Q: What does HSE06 on r²SCAN geometries give for an In atom (bonded to 6 O; 3.75 Å from the defect) at interstitial H (charge -1; as H on metal; nearest metals Zn at 1.7 Å, Zn at 1.9 Å, In at 2.2 Å, Ga at 2.7 Å and Ga at 3.1 Å) in melt-quenched amorphous InGaZnO4 (quench rate 3 K/ps) (remark: such values missed their lab check, which had only other elements; a learned potential made the glass; usually not the lowest form at this charge; includes a lasting rearrangement of the glass)?
A: The nuclear quadrupole interaction constant C_Q(¹¹⁵In) is 167 MHz.